Computed values

optB88-vdW//r²SCAN+rVV10 gives MoO2Cl2 adsorbed on a full inhibitor layer of pivalic acid (bound by tBuCOOH + OH* → C5H9O2* + H2O; 3.6 per nm²), less one molecule per cell, on OH-terminated amorphous Al2O3 (7.2 OH nm⁻²) (cell footprint 1.11 nm²) (remark: not checked against measurements; one patch of a glass that a learned potential made; the slab has a lower form) an adsorption energy for molecular (undissociated) adsorption, negative if favorable of -1.13 eV.
rev-vdW-DF2//r²SCAN+rVV10 gives RuO4 adsorbed on a full inhibitor layer of (dimethylamino)trimethylsilane (bound by SiMe3(NMe2) → SiC5H14N* + ½ H2; 1.9 per nm²) on bare Ru(0001) (1.57 nm² cell) (remark: not checked against measurements; the inhibitors move aside, over an unknown barrier) an adsorption energy for molecular (undissociated) adsorption, negative if favorable of -2.09 eV.
optB88-vdW//r²SCAN+rVV10 gives MoO2Cl2 adsorbed on a full inhibitor layer of 1,3-dimethylimidazol-2-ylidene (bound by IMe + H* → C5H9N2*; 0.7 per nm²) on OH-terminated amorphous SiO2 (4.1 OH nm⁻²) (cell footprint 1.45 nm²) (remark: not checked against measurements; includes a rearrangement of the surface; one patch of a glass that a learned potential made; the slab has a lower form) an adsorption energy for molecular (undissociated) adsorption, negative if favorable of -1.42 eV.
optB88-vdW//r²SCAN+rVV10 predicts that tricarbonyl(2,3-dimethylbutadiene)ruthenium adsorbed on a full inhibitor layer of bis(dimethylamino)dimethylsilane (bound by SiMe2(NMe2)2 → SiC4H12N* + C2H6N*; 1.1 per nm²) on bare TiN(100) slab (cell footprint 1.78 nm²) (remark: not checked against measurements) has an adsorption energy for molecular (undissociated) adsorption, negative if favorable of -0.92 eV.
r²SCAN+rVV10 gives MoCl5 adsorbed on a full inhibitor layer of trimethoxy(propyl)silane (bound by Si(nPr)(OMe)3 → SiC5H13O2* + CH2O* + ½ H2; 2.0 per nm²), less one molecule per cell, on clean (110) surface of tungsten (cell footprint 1.48 nm²) (remark: not checked against measurements; the reference layer relaxed to a lower form) an adsorption energy for molecular (undissociated) adsorption, negative if favorable of -6.79 eV.
r²SCAN+rVV10 predicts that dimethylbis(methylcyclopentadienyl)hafnium adsorbed on a full inhibitor layer of butanethiol (bound by BuSH + OH* → C4H9S* + H2O; 3.3 per nm²) on OH-terminated amorphous HfO2 (6.7 OH nm⁻²) (cell footprint 1.19 nm²) (remark: not checked against measurements; one patch of a glass that a learned potential made) has an adsorption energy for molecular (undissociated) adsorption, negative if favorable of -0.80 eV.
HSE06-D3(BJ)//r²SCAN+rVV10 gives tetrakis(dimethylamido)molybdenum adsorbed on a full inhibitor layer of acetylacetone (enol) (bound by Hacac + NH2* → C5H7O2* + NH3; 3.4 per nm²) on amorphous Si3N4, surface groups: 4.3 NH2/nm² + 4.3 NH/nm² (cell footprint 1.16 nm²) (remark: not checked against measurements; one patch of a glass that a learned potential made; the slab has a lower form) an adsorption energy for molecular (undissociated) adsorption, negative if favorable of -0.54 eV.
rev-vdW-DF2//r²SCAN+rVV10 gives MoO2Br2 adsorbed on a full inhibitor layer of acetic acid (bound by AcOH → C2H3O* + O* + ½ H2; 3.9 per nm²) on clean (110) surface of molybdenum (cell footprint 1.54 nm²) (remark: not checked against measurements) an adsorption energy for molecular (undissociated) adsorption, negative if favorable of -1.72 eV.